- LiY3Si2O8F2 in #15, hole carriers: HSE06 + spin-orbit coupling (remark: The holes are so heavy that they may hop rather than move in bands, which the calculation assumes) S at carrier concentration 1e+18 cm⁻³ and T = 900 K 815 μV/K, S at carrier concentration 1e+19 cm⁻³ and T = 900 K 617 μV/K, S at carrier concentration 1e+20 cm⁻³ and T = 900 K 419 μV/K, S at carrier concentration 1e+21 cm⁻³ and T = 900 K 222 μV/K
- Hf3Ir5B2 in #127, hole carriers: r2SCAN + spin-orbit coupling (remark: The undoped crystal's own electrons and holes change the coefficient by 10 μV/K or more up to 10²¹ per cm³ at 300 K, up to 10²¹ at 600 K and up to 10²¹ at 900 K, and the second set's often at heavier doping and lower temperature too. Those values, of which some even have their sign reversed, hang on the overlap, and on giving electrons and holes the same relaxation time. r2SCAN can close a real gap. HSE06 gives these bands no gap) S at carrier concentration 1e+18 cm⁻³ and T = 900 K -4 μV/K, S at carrier concentration 1e+19 cm⁻³ and T = 900 K -4 μV/K, S at carrier concentration 1e+20 cm⁻³ and T = 900 K -4 μV/K, S at carrier concentration 1e+21 cm⁻³ and T = 900 K -5 μV/K
- Sr2Sn3O8 in #12, n-type conduction: HSE06 + spin-orbit coupling S at carrier concentration 1e+18 cm⁻³ and T = 900 K -509 μV/K, S at carrier concentration 1e+19 cm⁻³ and T = 900 K -313 μV/K, S at carrier concentration 1e+20 cm⁻³ and T = 900 K -136 μV/K
- low-temperature monoclinic bismuth(III) phosphate, hole carriers: r2SCAN + spin-orbit coupling S at carrier concentration 1e+18 cm⁻³ and T = 900 K 810 μV/K, S at carrier concentration 1e+19 cm⁻³ and T = 900 K 612 μV/K, S at carrier concentration 1e+20 cm⁻³ and T = 900 K 414 μV/K, S at carrier concentration 1e+21 cm⁻³ and T = 900 K 222 μV/K
- BN (boron nitride) in #187, hole carriers: r2SCAN + spin-orbit coupling S at carrier concentration 1e+18 cm⁻³ and T = 900 K 815 μV/K, S at carrier concentration 1e+19 cm⁻³ and T = 900 K 617 μV/K, S at carrier concentration 1e+20 cm⁻³ and T = 900 K 418 μV/K, S at carrier concentration 1e+21 cm⁻³ and T = 900 K 220 μV/K
- Zn2NBr in #33, n-type conduction: r2SCAN + spin-orbit coupling S at carrier concentration 1e+18 cm⁻³ and T = 900 K -454 μV/K, S at carrier concentration 1e+19 cm⁻³ and T = 900 K -261 μV/K, S at carrier concentration 1e+20 cm⁻³ and T = 900 K -100 μV/K
- SrTiSiO5 in #15, n-type conduction: r2SCAN + spin-orbit coupling S at carrier concentration 1e+18 cm⁻³ and T = 900 K -840 μV/K, S at carrier concentration 1e+19 cm⁻³ and T = 900 K -641 μV/K, S at carrier concentration 1e+20 cm⁻³ and T = 900 K -443 μV/K, S at carrier concentration 1e+21 cm⁻³ and T = 900 K -248 μV/K
- Sr2Mg(BO3)2 in R-3m, electrons: r2SCAN + spin-orbit coupling S at carrier concentration 1e+18 cm⁻³ and T = 900 K -563 μV/K, S at carrier concentration 1e+19 cm⁻³ and T = 900 K -366 μV/K, S at carrier concentration 1e+20 cm⁻³ and T = 900 K -181 μV/K, S at carrier concentration 1e+21 cm⁻³ and T = 900 K -68 μV/K